B2 KH, (001) in-plane biaxial strain of +1.2%; r2SCAN+D4 (remark: without LO-TO splitting); ω_max(Γ): 429 cm⁻¹
FeNi7 intermetallic (#225); r2SCAN+rVV10; volume per atom: 10.6 A^3/atom
Sb2SiO5 (#36); MACE-MPA-0+D3(BJ) (machine-learned potential); K0: 75 GPa
delafossite YCuO2 (R-3m), +1% uniaxial strain along [11-20]; r²SCAN; strain energy per atom: 0.718 meV atom⁻¹; uniaxial tensile stress (negative in compression): 1.497 GPa
LaYO3 (lanthanum yttrium oxide) (#148); r²SCAN; E_f: -3.73 eV per atom
KBiTe2 (potassium bismuth telluride) (#160); HSE06; calculated energy gap: 1.49 eV
Cd2HgZnTe4 (cadmium mercury zinc telluride) (#156); Stillinger-Weber (force field) (remark: without LO-TO splitting); ω_max(Γ): 261 cm⁻¹
ordered Hg0.5Zn0.5Se (#8), pressure: 2 GPa; HSE06; calculated energy gap: 1.01 eV
ZrMoS4 (Pmmn); r2SCAN+rVV10; lowest zone-center optical phonon frequency (negative if imaginary): 24.86 cm⁻¹
cubic perovskite HgCsF3 (#221), (111) in-plane biaxial strain of -2.4%; LDA (VWN); average electron effective mass: 0.31 m₀
Y6Al2CrN3 (C2/m); r²SCAN (remark: not the ground state); density ρ: 4.666 g cm⁻³; average distance from each atom to its closest neighbor: 2.592 Å; unit-cell edge length a: 6.038 Å; lattice constant b: 10.46 Å; c-axis lattice parameter: 7.942 Å; β (conventional cell): 104.8 deg
ZrHf2TaN4 (zirconium hafnium tantalum nitride) (#10); PBEsol; electronic density of states near the Fermi level (within about 0.2 eV): 0.343 states/eV per atom; G_VRH: 170.7 GPa; polycrystalline Young's modulus (Hill): 429.7 GPa; Poisson's ratio (Hill): 0.258; speed of sound (longitudinal, polycrystalline): 6.434 km/s; polycrystalline transverse sound velocity: 3.672 km/s
KPS (P21/m); LDA (remark: doubtful: the gap is so narrow that the bands may be crossed or inverted); calculated minimum direct energy gap: 0.248 eV
ScInAuAl intermetallic (#47), same cell size and shape as ScInGaAl; TM; calculated energy gap: 0.00 eV
delafossite CoPdO2 (#166), (10-10) in-plane biaxial strain of -0.8%; PET-OMat-S (machine-learned potential); strain energy per atom: 1.929 meV atom⁻¹; average in-plane stress (σxx + σyy)/2 (tensile > 0): -3.625 GPa
SrCa2O3 (strontium calcium oxide) (#164); LDA; static relative permittivity: 16.4